First-principles data

At the rev-vdW-DF2 level, SiH2Cl on Si-terminated IrSi(011) (cell axes b < a < c) pre-covered with 19.1 Ir/nm² (1.57 nm² of surface per periodic cell) (remark: an adsorbed state may be short-lived) shows a closest Si(ads)–Ir(surf) contact of 2.30 Å, a closest Cl(ads)–Ir(surf) contact of 2.69 Å, a r(Si–H) within the adsorbate of 1.49 Å and a r(Si–Cl) within the adsorbate of 2.17 Å.